First-principles data

We ran HSE06+D3 on a sheet of CdI2-type VBr2 (space group P-3m1) (1 layer) (remark: not the ground state) and found that its net magnetic moment μ is 1.00 μ_B/atom.
When P$_{\mathrm{N}}$ (site 3 of 3) in Nb$_2$W$_5$C$_2$N$_5$ (space group P$\bar{6}$m2) (doped with 6.67% phosphorus) is calculated with DFT (r2SCAN), the DOS within ~0.4 eV of E$_F$ is 0.323 states/eV per atom.
When Ta$_{\mathrm{Sn}}$ in chalcopyrite zinc tin diarsenide (1 out of 8) is calculated with WC, the cell spin magnetic moment is 0.926 Bohr magnetons and the maximum site-projected spin moment is 0.594 Bohr magnetons.
We ran DFT-PBEsol on the (10$\bar{1}$0) surface of wurtzite manganese monoselenide (t$_{film}$ = 14.3 Å) (remark: not the ground state) and found that its maximum site-projected spin moment is 4.239 Bohr magnetons.